First-principles data

[vdW-DF2] CoPt3Si8 [Pm-3m] (remark: without LO-TO splitting): ω_max(Γ) = 368 1/cm
[GFN1-xTB (tight binding)] Sn₃Ge₈Pb [P3m1, no. 156], -1.5% biaxial strain in the (11-20) plane (remark: without LO-TO splitting): ω_max(Γ) = 247 1/cm
[r²SCAN] L12 NbRu₃, -1.6% biaxial strain in the (111) plane (remark: without LO-TO splitting): ω_max(Γ) = 222 1/cm
[HSE12] Sr-Ir compound SrIr₅ [P6/mmm, no. 191] (remark: without LO-TO splitting): ω_max(Γ) = 175 1/cm
[N12] SrCr₂C₂ (strontium chromium carbide) [I4/mmm, no. 139] (remark: without LO-TO splitting): ω_max(Γ) = 625 1/cm
[HSE] CaZr₂SeO₈ [Cmmm, no. 65] (remark: without LO-TO splitting): ω_max(Γ) = 814 1/cm
[PET-OMat-S (machine-learned potential)] V₃Mo₃Sb₂ (vanadium molybdenum antimonide) [R32, no. 155] (remark: without LO-TO splitting): ω_max(Γ) = 262 1/cm
[rVV10] CaAgSeCl [R3̄m, no. 166], +3% biaxial strain in the (0001) plane (remark: without LO-TO splitting): ω_max(Γ) = 228 1/cm
[r²SCAN] In₃Ga₃Sb₄As₂ [P3m1, no. 156] (remark: without LO-TO splitting): ω_max(Γ) = 224 1/cm
[GGA-PBEsol] Sr₂TeCl₂ [P3̄m1, no. 164] (remark: without LO-TO splitting): ω_max(Γ) = 180 1/cm
[r²SCAN] Sr2AgAu4Sb3 [P-4m2], on the lattice of Ba2AgAu4Sb3 (remark: without LO-TO splitting): ω_max(Γ) = 163 1/cm
[r²SCAN] Ga₂S₂Te [I4₁md, no. 109], +1.5% biaxial strain in the (110) plane (remark: without LO-TO splitting): ω_max(Γ) = 377 1/cm
[GGA-PBEsol] Sr₄GeTeI₂ [P2/m, no. 10], +1.5% uniaxial strain along [100] (remark: without LO-TO splitting): ω_max(Γ) = 160 1/cm
[HSE] Ba-Mg-Al compound BaMgAl [I4/mmm, no. 139], -2% uniaxial strain along [110] (remark: without LO-TO splitting): ω_max(Γ) = 290 1/cm
[PET-OMAD-S (machine-learned potential)] Ga5PAs4 [I-4m2] (remark: without LO-TO splitting): ω_max(Γ) = 343 1/cm
[GFN1-xTB (tight binding)] beta-W, -1.5% biaxial strain in the (001) plane (remark: without LO-TO splitting): ω_max(Γ) = 429 1/cm